Simulation summary

Formula, Space group, Case, Functional, Remark, Result
(100)-oriented KPbF2Br surface, Cmcm, 8.9 Å thick layer, HSE06, -, average distance from each atom to its closest neighbor 2.568 Å; film thickness (nucleus to nucleus) 8.786 Å; shortest interatomic distance d_min 2.244 Å
MgHfTi2O7, C2, "neutral Hf-on-Ti antisite, 33-atom cell, μi = μi(pure element)", HSE06, -, E_form -0.32 eV
ordered Mg0.25Zn0.75S, P3m1, "neutral vacancy on the Zn sublattice (site 5 of 6), 48-atom cell, μi = μi(pure element)", MS0, doubtful: it includes the strain energy of another functional's geometry, E_form 4.44 eV
Ni2B, I4/mcm, "Fe substituting for Ni, 1 in 16", PBEsol, -, energy of substitution 0.24 eV